{"compound": "low-density a-InGaZnO4 (ρ = 5.24 g/cm³)", "system": "Ga atom (bonded to 4 O; 3.85 Å from the defect) at interstitial H (charge -1; as H on metal; nearest metals Zn at 1.7 Å, Zn at 1.8 Å, Zn at 2.9 Å, In at 3.0 Å and Ga at 3.6 Å)", "method": "r²SCAN", "remark": "such values missed their lab check; a learned potential made the glass; usually not the lowest form at this charge; includes a lasting rearrangement of the glass", "⁷¹Ga NMR quadrupolar coupling parameter C_Q [MHz]": -27.5, "electric field gradient asymmetry parameter": 0.59}
{"compound": "a-In–Ga–Zn–O with cation ratio In:Ga:Zn = 1:3:2", "system": "Ga atom (bonded to 5 O; 3.94 Å from the defect) at an O vacancy holding one H (charge -1; as H on metal; the missing O was bonded to 2 In, 1 Ga and 1 Zn; nearest metals Ga at 1.8 Å, In at 1.9 Å, Zn at 2.6 Å, In at 3.0 Å and Ga at 3.6 Å)", "method": "HSE06 on r²SCAN geometries", "remark": "such values missed their lab check; a learned potential made the glass; it may ionize in a larger cell; metals trap two of the electrons, and in HSE06 such forms are almost never as stable as charge +1", "⁷¹Ga NMR quadrupolar coupling parameter C_Q [MHz]": 10.5}